Calculated properties

Q: What does r2SCAN give for V_O near an interface of Hf0.5Zr0.5O2/SiO2/Si(001) (3.6 Å into the amorphous Hf0.5Zr0.5O2 from interface 2, the first interface of SiO2 with Hf0.5Zr0.5O2, at a site bonded to 1 Hf + 3 Zr, Fermi level at the VBM of Si, against O2 molecules) (remark: one site in one model; not checked against measurements)?
A: The formation energy (charge 0) is 5.37 eV.

Task: estimate the HSE06 + one-dimensional multiphonon theory result for the Ca–vacancy complex (Ca_Ga–Va_Ga) in β-gallium sesquioxide (4-fold O-coordinated Ga site (mean distance 1.84 Å) and 6-fold O-coordinated Ga site (mean distance 2.00 Å), total magnetic moment 1 μB for q = -1 and 0 μB for q = -2) (remark: one charge is never the lowest (negative U); the carrier changes its orbital on the way; the host also self-traps holes; from an extrapolated curve; near or past the s-wave limit, so it only shows fast capture; such values missed their lab check badly, and real capture can be far faster).
Answer: direct multiphonon capture cross-section at 300 K (hole capture at charge -2) 4.7e-13 cm², direct multiphonon capture cross-section at 150 K (hole capture at charge -2) 4.2e-13 cm², direct multiphonon capture cross-section at 450 K (hole capture at charge -2) 5.5e-13 cm², direct multiphonon capture coefficient at 300 K (hole capture at charge -2) 2.9e-06 cm³/s and activation energy of the capture cross-section near 300 K (hole capture at charge -2) 0.01 eV

Q: What does DD-r2SCAN give for the Al–B complex (Al_Si–B_Si) in elemental silicon (spin magnetic moments of 0 and 1 μB in charge states 0 and -1, respectively) (remark: from an extrapolated curve; such barriers missed their lab check, and real ones can be far lower)?
A: The classical capture barrier from the configuration-coordinate curves (electron capture at charge 0) is 2.22 eV.

Task: estimate the RPBE//r2SCAN+rVV10 result for the etch step CHF3(g) → CHF2 (on 1 S) + F (on 1 Zn) (CHF3 breaking its C-F bond) on sphalerite-type ZnS(110), clean surface (1.22 nm² supercell) (remark: not checked against measurements).
Answer: activation barrier (from the adsorbed state) 1.87 eV, transition-state energy (relative to the separated reactants) 2.01 eV, reverse barrier 1.08 eV and overall barrier (largest rise from any state to a later one) 2.01 eV

Task: estimate the rev-vdW-DF2 result for an ordered monolayer of the phosphonic acid C8H19O3P (R-PO(OH)2 → RPO3H* + H*, R = octyl, H* on a surface anion) on bare monoclinic ZrO2(001) substrate (grafting density 3.73 molecules/nm², 1 per simulation cell).
Answer: number of gauche bonds in the tails 0 per cell, mean number of bonds to the surface 3 per molecule and mean bond length from the molecule's O to the surface's Zr 2.27 Å

Task: estimate the PBEsol on HSE06 geometries result for F on O's site next to N on O's site in HfO2 [Pca21] (charge +1, spin 1/2, on the O site with 3 Hf at a mean 2.10 Å and the O site with 3 Hf at a mean 2.10 Å, about C1 symmetry, nucleus: Hf with 6 O at 2.03 to 2.28 Å and 1 N at 2.20 Å, 2.2 Å from the atom with the most spin) (remark: the electron may be partly the host's own; the isotropic part lacks core polarization).
Answer: isotropic ¹⁷⁷Hf hyperfine coupling a -17.0 MHz and axial ¹⁷⁷Hf hyperfine coupling b (A∥ = a + 2b) -0.29 MHz

Q: What does r2SCAN give for monoclinic HfO2, space group P21/c, doped with potassium (6.25% of cation sites) and containing 4.69% compensating oxygen vacancies (0 GPa, Hf30K2O61 quasirandom supercell, single configuration) (remark: not checked against measurements; the polar phase is strongly distorted)?
A: The energy relative to the polar Pca21 phase is -50.4 meV per formula unit.

Q: What does RPBE//rev-vdW-DF2 give for the reaction Rh(cod)(Cp)* → Rh(Cp)* + cod* on Rh(211) precovered with 1.1 (Cp) per nm² (1.78 nm² cell, cod: 1,5-cyclooctadiene) (remark: DFT didn't follow the whole path; the clean surface's value is doubtful)?
A: The energy of the transition state less that on the clean surface, both relative to the gas is 1.11 eV.

Task: estimate the PBEsol result for interstitial vanadium diffusion in rutile germanium(IV) oxide [P42/mnm, #136] (path: the lowest for long-range travel along one line, charge +2) (remark: the supercell may bias an open shell's anisotropy; not checked against measurements).
Answer: slope of the migration barrier with tensile biaxial strain in the (001) plane -114 meV/%, slope of the migration barrier with tensile strain under uniaxial stress along [100] (minimum over orientations) -34 meV/% and slope of the migration barrier with tensile strain under uniaxial stress along [100] (maximum over orientations) -23 meV/%

Q: What does r2SCAN give for an O atom (bonded to 4 In; 3.49 Å from the defect) at an O vacancy holding one H (charge +1; as H on metal; the missing O was bonded to 3 In and 1 Zn; nearest metals In at 2.1 Å, In at 2.2 Å, In at 2.6 Å, Zn at 3.3 Å and In at 3.4 Å) in amorphous indium zinc oxide with an atomic In:Zn ratio of 5:1 (remark: such values missed their lab check; a learned potential made the glass)?
A: The quadrupole coupling C_Q of ¹⁷O is 1.71 MHz and the field-gradient asymmetry η is 0.23.

Task: estimate the PBEsol ΔSCF on r2SCAN+rVV10 geometries result for a C atom (bonded to H, O and 2 C) of intact adsorbed iPrOH on pristine Cu(100) (adsorbed at an areal density of 0.99/nm²) (remark: not checked against measurements).
Answer: core-level C 1s binding-energy shift (relative to C bonded to H, O and 2 C in gaseous iPrOH, after adding the adsorbate-free surface's work function) -0.87 eV

Task: estimate the r2SCAN+rVV10 result for polar orthorhombic (Pca21) ZrO2 with Ca on 6.25% of the cation sites and Nb on 12.5% of the cation sites (0 GPa, Zr26Nb4Ca2O64 quasirandom supercell, single configuration) (remark: not checked against measurements).
Answer: mean optical permittivity 5.15

Q: What does rev-vdW-DF2 give for an ordered monolayer of the amine C8H19N (R-NH2 → RNH2*, R = octyl) on unfunctionalized AlN(10-10) (grafting density 2.59 molecules/nm², 2 per simulation cell) (remark: not checked against measurements; protons moved, so the layer isn't quite the equation's product)?
A: The reaction energy per molecule (from the uncoated surface and the gas, negative if favourable) is -3.10 eV and the reaction energy per area (from the uncoated surface and the gas, negative if favourable) is -8.0 eV/nm².

Q: What does HSE06 give for a germanium vacancy close to the interface between SiO2 and Si0.75Ge0.25(110) strained to the Si lattice constant (Si0.75Ge0.25 side of interface 2, d = 6.5 Å, NN = 1 Ge + 3 Si) (remark: one site in one model)?
A: The net spin moment (charge state -2) is 0.00 μB and the shortest distance across the vacancy, Si-Si (charge state -2) is 2.79 Å.

Q: What does HSE06 on r2SCAN+rVV10 geometries give for P42/nmc tetragonal ZrO2, Ho on 6.25% of cation sites, compensating O vacancies on 1.56% of O sites (0 GPa, Zr30Ho2O63 quasirandom supercell, single configuration) (remark: not checked against measurements; 4f levels left out)?
A: The calculated band gap (counting any defect levels) is 5.64 eV.

Q: What does r2SCAN+rVV10//rev-vdW-DF2 give for N2 on Ru(0001) + 1.9 chd/nm² precoverage (1.59 nm² cell, chd: 1,3-cyclohexadiene) (remark: the same calculation in rev-vdW-DF2 missed its lab check on clean surfaces)?
A: The adsorption energy (negative if bound) is -0.75 eV.

Task: estimate the PBEsol result for non-polar orthorhombic (Pbcn) HfO2 with Se on 1.56% of the anion sites (supercell of Hf32O63Se, σij = 0 for all components) (remark: not checked against measurements).
Answer: shortest edge of the pseudocubic cell 4.930 Å, middle edge of the pseudocubic cell 5.213 Å and longest edge of the pseudocubic cell 5.727 Å

Task: estimate the RPBE result for palladium monosilicide [Pnma, #62] (MnP-type cell with c > a > b, [010] shear loading on (001), otherwise stress-free).
Answer: true shear stress (at 1.4% shear strain) 1.04 GPa, true shear stress (at 3.5% shear strain) 2.55 GPa, true shear stress (at 7% shear strain) 4.73 GPa, true shear stress (at 10.5% shear strain) 5.86 GPa and true shear stress (at 14% shear strain) 6.21 GPa

Q: What does rev-vdW-DF2 give for an ordered monolayer of C6H6O (R-OH → RO* + H*, R = phenyl, H* on a surface anion) on unfunctionalized GaN(10-10) (grafting density 3.04 molecules/nm², 1 per simulation cell)?
A: The mean number of bonds to the surface is 1 per molecule and the bond length from the molecule's O to the surface's Ga is 1.90 Å.

Task: estimate the optB88-vdW//rev-vdW-DF2 result for CCN* → CN* + C* on Pt(111) (remark: not checked against measurements).
Answer: reaction energy (each species adsorbed separately) 0.45 eV

Q: What does r2SCAN with half a core hole give for an O atom (neighbours Ga at 1.83 Å (which has 4 O), Zn at 1.93 Å (4 O), Zn at 1.94 Å (4 O)) in amorphous multicomponent oxide with In, Ga and Zn cations in a mole ratio of 1:1:4 (pristine structure from quench run 5, 1 eV line broadening, absolute energy scale set by the measured peak of ZnO) (remark: not checked against measurements; a learned potential made the glass)?
A: The peak cross-section of the O K-edge absorption (1st of 3 peaks) is 1.15 Mb, the peak cross-section of the O K-edge absorption (2nd of 3 peaks) is 0.74 Mb and the peak cross-section of the O K-edge absorption (3rd of 3 peaks) is 0.52 Mb.

Task: estimate the PBEsol on r2SCAN geometries result for silicon interstitial in amorphous ZrB2 (largest interstitial voids as initial sites, relaxed, arithmetic mean over sites) (remark: not checked against measurements; a learned potential made the glass).
Answer: solution energy (against bulk Si) -0.01 eV

Task: estimate the rev-vdW-DF2 result for an ordered monolayer of the carboxylic acid C12H25NO2 (R-COOH → RCOO* + H*, R = 11-aminoundecyl, H* on a surface anion) on bare (0001) surface of α-Al2O3 (remark: not checked against measurements; a small difference, which magnifies errors).
Answer: reaction energy per added molecule (on going from 2.56 to 3.41 per nm², negative if favourable) -3.8 eV and reaction energy per added molecule (on going from 3.41 to 5.11 per nm², negative if favourable) -2.7 eV

Task: estimate the transition-state theory with Eckart tunneling on ωB97M-V//ωB97X-D3(BJ) result for the gas-phase protolysis Ir(EtCp)(CO)2 + CH3OH → Ir(CH3O)(CO)2 + EtCpH (EtCpH: 1-ethylcyclopentadiene) (remark: this method missed its lab check on rates; part of the path wasn't followed, so the barrier may be higher).
Answer: log10 of the reaction probability per collision (100 °C, high-pressure limit) -22.4, log10 of the reaction probability per collision (200 °C, high-pressure limit) -17.5, log10 of the reaction probability per collision (300 °C, high-pressure limit) -15.0 and log10 of the reaction probability per collision (400 °C, high-pressure limit) -13.6